Q: What does r2SCAN give for Mo-site Ti in MgMo2Si2 [P4/mbm] (1 out of 12)?
A: The ΔE_sub is -0.44 eV.

Task: estimate the PBEsol result for Mn-site Cr in Sc2MnRh5B2 [P4/mbm] (1 out of 4) (remark: not the ground state).
Answer: ΔE_sub 0.65 eV

Q: What does SCAN+rVV10 give for P substituting for S (next to 3 In and 1 Mg) in MgMnIn4S8 [R3m] (1 in 16) (remark: not the ground state; doubtful: it includes the strain energy of another functional's geometry)?
A: The ΔE_sub is 2.43 eV.

Task: estimate the PBEsol result for a (110) slab of LaCu2 (thickness ≈ 13 Å, Au substituted for the outermost Cu).
Answer: mean NN distance 2.615 Å, vertical distance between the top and bottom atoms 11.26 Å and distance from a substituent to the closest unsubstituted atom of the slab 2.514 Å